Ge5Si2 (R3m), neutral Ge vacancy (site 1 of 10), 42-atom cell, Si-rich | DFT (r2SCAN) (remark: doubtful) | defect formation energy: 2.81 eV
WC-type ZrSe, H_{i}^×, 54-atom cell, Se-rich | hybrid DFT (HSE06) (remark: doubtful: it includes the strain energy of another functional's geometry) | defect formation energy: -0.15 eV
Mg2Zn4S3Se3 (Pm, No. 6), Zn_{i}^×, 24-atom cell, from the pure elements | DFT (PBEsol) | defect formation energy: 2.69 eV
Ag6Cu5Al (Amm2), neutral Cu vacancy (next to 4 Ag and 8 Cu), 36-atom cell, from the pure elements | BEEF-vdW (remark: doubtful: it includes the strain energy of another functional's geometry) | defect formation energy: 0.47 eV
Ni2Si3 (P63/mmc), neutral Si vacancy (6-fold site), 40-atom cell, Si-rich | DFT (LDA) (remark: doubtful: it includes the strain energy of another functional's geometry) | defect formation energy: 2.78 eV
ZrPd2Si2 (Cmc2_1, No. 36), V_{Si}^× (5-fold site), 30-atom cell, from the pure elements | DFT (r2SCAN) | defect formation energy: 2.08 eV
Ga2Al6N7P (P3m1, No. 156), V_{N}^× (site 6 of 7), 48-atom cell, from the pure elements | DFT (PBEsol) | defect formation energy: 5.07 eV
ordered Ga0.75Al0.25P0.625Sb0.375 (R3m, No. 160), V_{Al}^× (site 2 of 2), 48-atom cell, from the pure elements | DFT (r2SCAN) | defect formation energy: 1.85 eV
ordered Mg0.75Zn0.25O (P-43m, No. 215), V_{O}^×, 32-atom cell, from the pure elements | DFT (LDA) | defect formation energy: 6.22 eV
MgPb5S2Se4 (P-1, No. 2), Se_{Pb}^× (next to 2 S and 4 Se), 36-atom cell, from the pure elements | hybrid DFT (HSE06) (remark: doubtful: it includes the strain energy of another functional's geometry) | defect formation energy: 2.22 eV
hP16-WB3 (P6_3/mmc, No. 194), V_{W}^× (site 1 of 2), 48-atom cell, B-rich | AM05 (remark: doubtful: it includes the strain energy of another functional's geometry) | defect formation energy: 4.93 eV
Ti4NbMo3C4 (R3m, No. 160), Nb_{Ti}^× (site 2 of 2), 24-atom cell, from the pure elements | DFT (PBEsol) | defect formation energy: 0.39 eV
Ti4MoSi3 (Cmmm, No. 65), V_{Ti}^×, 32-atom cell, from the pure elements | PET-OMat-S (machine-learned potential) | defect formation energy: 1.59 eV
SrMoNiP2 (I-4m2, No. 119), Mo_{Ni}^×, 25-atom cell, from the pure elements | MS-B86bl (remark: doubtful: it includes the strain energy of another functional's geometry) | defect formation energy: 1.09 eV
Ti2MoBi (P4/mmm, No. 123), V_{Bi}^×, 32-atom cell, from the pure elements | MACE-MPA-0 (machine-learned potential) | defect formation energy: 0.80 eV
V4PS8 (F-43m), neutral S vacancy (4-fold site), 26-atom cell, from the pure elements | MACE-MPA-0 (machine-learned potential) | defect formation energy: 1.34 eV
ordered W0.25Mo0.75 (P4/mmm, No. 123), W_{Mo}^× (next to 4 Mo and 4 W), 32-atom cell, Mo-rich | SevenNet-l3i5 (machine-learned potential) | defect formation energy: 0.12 eV
HfWZn4 (F-43m, No. 216), V_{W}^×, 24-atom cell, from the pure elements | LAK (remark: doubtful: it includes the strain energy of another functional's geometry) | defect formation energy: 1.18 eV
ordered Mg0.5Cd0.5S0.5Te0.5 (Pmm2, No. 25), S_{Te}^×, 32-atom cell, from the pure elements | r²SCAN+D3(BJ)-ATM | defect formation energy: -0.98 eV
Mn2CoSb (F-43m), neutral Sb vacancy, 32-atom cell, from the pure elements | DFT (PBEsol) (remark: doubtful) | defect formation energy: -0.34 eV
In3GaAl2P6 (Pm, No. 6), V_{P}^× (site 6 of 6), 24-atom cell, from the pure elements | DFT (PBEsol) (remark: doubtful) | defect formation energy: 3.40 eV
FeIr4ZnGa2 (P4/mmm, No. 123), N_{i}^×, 32-atom cell, from the pure elements | SevenNet-l3i5 (machine-learned potential) (remark: doubtful: it relaxed to a cell whose proportions differ from the given one's by over 8%) | defect formation energy: 1.52 eV
CoC6N6H3 (P-31m), neutral Li interstitial, 32-atom cell, from the pure elements | hybrid DFT (HSE06) (remark: doubtful: it includes the strain energy of another functional's geometry) | defect formation energy: -0.98 eV
ordered In0.875Ga0.125Te0.25Se0.75 (Pm, No. 6), V_{In}^× (site 2 of 7), 32-atom cell, from the pure elements | BEEF-vdW (remark: doubtful: it includes the strain energy of another functional's geometry) | defect formation energy: 1.87 eV
Y3Sn7 (Cmmm, No. 65), V_{Sn}^× (site 2 of 4), 30-atom cell, Y-rich | r²SCAN+D3(BJ)-ATM | defect formation energy: 0.78 eV
TiNi9Sb2 (P4/mmm, No. 123), Ti_{Ni}^× (site 4 of 4), 48-atom cell, from the pure elements | DFT (LDA) (remark: doubtful: it includes the strain energy of another functional's geometry) | defect formation energy: 0.02 eV
VW2CN2 (P3m1, No. 156), O_{i}^×, 24-atom cell, from the pure elements | rSCAN (remark: doubtful: it includes the strain energy of another functional's geometry) | defect formation energy: 4.27 eV
CaNi4Al8 (C2/m, No. 12), Ca_{Ni}^×, 26-atom cell, from the pure elements | MACE-MPA-0 (machine-learned potential) | defect formation energy: 4.39 eV
NbMo3Al2C2 (P3m1, No. 156), V_{C}^× (next to 6 Mo), 32-atom cell, from the pure elements | PET-OMAD-S (machine-learned potential) | defect formation energy: 0.45 eV
La2Ag3Zn4In (P-4m2, No. 115), La_{Ag}^× (4-fold site), 30-atom cell, from the pure elements | r²SCAN+SOC | defect formation energy: 0.77 eV
wurtzite CdTe, H_{i}^×, 36-atom cell, Te-rich | TPSS (remark: doubtful: it includes the strain energy of another functional's geometry) | defect formation energy: 1.90 eV
ordered GeSe0.25Te0.75 (Cm, No. 8), Te_{i}^×, 24-atom cell, from the pure elements | DFT (r2SCAN) | defect formation energy: 2.43 eV